Simulation summary

ωB97X-D3(BJ) predicts that the AlH(CH$_2$)(CH$_3$) + CHF$_3$ abstraction channel of the gas-phase AlH(CH$_3$)$_2$ + CF$_3$ reaction has a Hirshfeld charge of Al in the first product of 0.52 e, a length of the newly formed C–H bond in the second product of 1.10 Å, a Mayer bond order (MBO) of the newly formed C–H bond in the second product of 0.99 and a q$_{Hirshfeld}$(C) in product 2 of 0.21 e.